Calculated properties

| compound | space group | theory | result |
|---|---|---|---|
| NaZn(OH)3·3H2O | P-1 | r2SCAN with spin–orbit coupling | valence spin splitting 0.00 meV; valence spin splitting coefficient α 0.00 eV Å; conduction spin splitting 0.00 meV; conduction spin splitting coefficient α 0.00 eV Å |
| TlAgSnF6 | P312 | r2SCAN with spin–orbit coupling | valence spin splitting 60 meV; conduction spin splitting 0.00 meV; conduction spin splitting coefficient α 0.06 eV Å |
| Y3Ag3SnS8 | R-3m, no. 166 | r2SCAN with spin–orbit coupling | valence spin splitting 0.00 meV; valence spin splitting coefficient α 0.00 eV Å; conduction spin splitting 0.00 meV; conduction spin splitting coefficient α 0.00 eV Å |
| Sc2PoS2 | Immm | r2SCAN with spin–orbit coupling | valence spin splitting 0.00 meV; valence spin splitting coefficient α 0.00 eV Å; conduction spin splitting 0.00 meV; conduction spin splitting coefficient α 0.00 eV Å |